Compound & System & Method & Remark & Vertical trap level ET − EV(a-Si₃N₄) for charge 0 → -1 [eV] & Energy gained by relaxing the defect in charge state -1 from the geometry of charge state 0 [eV] & Vertical trap level ET − EV(a-Si₃N₄) for charge -1 → 0 [eV] & Energy gained by relaxing the defect in charge state 0 from the geometry of charge state -1 [eV] & Mass-weighted displacement ΔQ between charge states 0 and -1 [amu^½ Å] \\
\hline
N vacancy near the interface of SiO2 on Si3N4 (model 2) & 1.2 Å from interface 2 in a-Si₃N₄, coordinated by 3 Si & hybrid DFT (HSE06) & one site in one model; a metastable level; this method missed its lab check; includes rebonding & 4.03 & 2.66 & -0.13 & 1.51 & 8.8 \\